{"formula": "SiI2N(C(CH3)(NCH3))(CH3)* → SiIN(C(CH3)(NCH3))(CH3)* + I* on the Si-terminated NiSi2(111) surface", "xc": "r2SCAN+rVV10//rev-vdW-DF2", "remark": "not checked against measurements", "reaction energy with each species adsorbed separately [eV]": -0.54}
{"formula": "amorphous SiO2 with 4.1×10¹⁴ OH/cm²", "case": "reaction [CH3O3S]* + HfCl4 → Cl* + [CH3O3S]HfCl3 at a full inhibitor layer of methanesulfonic acid (bound by MeSO3H + OH* → CH3SO3* + H2O; 3.4 per nm²), less one molecule per cell,, surface cell area 1.45 nm²", "xc": "ωB97M-V//r2SCAN+rVV10", "remark": "not checked against measurements; one patch of a glass that a learned potential made; the slab has a lower form", "reaction energy from the separated reactants to the adsorbed products [eV]": -0.93}
{"formula": "BCl2* dissociation to BCl* + Cl* at the (0001) surface of cobalt", "xc": "optB88-vdW//rev-vdW-DF2", "remark": "not checked against measurements", "reaction energy with each species adsorbed separately [eV]": -0.95}
{"formula": "the reaction SiClI2* → SiClI* + I* on Si-terminated tetragonal MoSi2(112)", "xc": "rev-vdW-DF2", "remark": "not checked against measurements", "reaction energy with each species adsorbed separately [eV]": -0.41}
{"formula": "the reaction CH2C(O)CC(C)O* → CHC(O)CC(C)O* + H* on Mo(321)", "xc": "optB88-vdW//rev-vdW-DF2", "remark": "not checked against measurements", "reaction energy with each species adsorbed separately [eV]": -0.60}
{"formula": "bare W(110)", "case": "reaction HfCl4 → HfCl3* + Cl* at a full inhibitor layer of butylamine (bound by BuNH2 → C4H10N* + ½ H2; 6.1 per nm²), less one molecule per cell,, 1.48 nm² cell", "xc": "rev-vdW-DF2//r2SCAN+rVV10", "remark": "not checked against measurements; the inhibitors move aside, over an unknown barrier", "reaction energy from the separated reactants to the adsorbed products [eV]": 0.47}
{"formula": "Si(111), with one H on each top Si atom", "case": "etch step (*Si)GeBr3 → *SiBr + GeBr2(g) (GeBr2 leaving), 1.15 nm² cell", "xc": "HSE06-D3(BJ)//r2SCAN+rVV10 with a CCSD(T) cluster correction", "remark": "not checked against measurements", "reaction energy with the products still adsorbed [eV]": 0.41}
{"formula": "cyclo[CCHCHCHCH](ads) → CHCHCHCCH(ads) on the Al-terminated (100) surface of RuAl", "xc": "r2SCAN+rVV10//rev-vdW-DF2", "remark": "not checked against measurements", "reaction energy with each species adsorbed separately [eV]": 0.73}
{"formula": "splitting of surface-bound MoO2NCl into surface-bound MoO2Cl and one nitrogen adatom on the (001) face of beta-Mo2N terminated by molybdenum and nitrogen", "xc": "rev-vdW-DF2", "remark": "this method puts whole depositions too far uphill", "reaction energy with each species adsorbed separately [eV]": -0.34}
{"formula": "W(CH3NCH2)(a) → W(a) + CH3NCH2(a) on the (112) face of tetragonal WSi2 terminated by Si", "xc": "RPBE//rev-vdW-DF2", "remark": "this method puts whole depositions too far uphill; the surface itself rearranges", "reaction energy with each species adsorbed separately [eV]": 1.18}
{"formula": "Si32P4O74 model of phosphosilicate glass with one phosphorus atom per eight silicon atoms", "case": "reaction Si-O + HF → Si-F + H-O of one molecule with one Si-O bond, attack at the Si of one SiO4 unit, 1.63 Å bond picked for low final-state energy, leaving O shared by 2 Si with a bridging angle of 156°", "xc": "r2SCAN+rVV10", "remark": "this method missed its lab check on reaction energies; the glass is a bond-switching model", "product-state energy with the free molecule plus empty glass as the zero of energy (negative = more stable) [eV]": -1.00}
{"formula": "reaction NO* → N* + O* on Sc/Si-terminated ScSi(010) (axes c < a < b)", "xc": "RPBE//rev-vdW-DF2", "remark": "not checked against measurements; the program warned about an electronic state", "reaction energy with each species adsorbed separately [eV]": -2.39}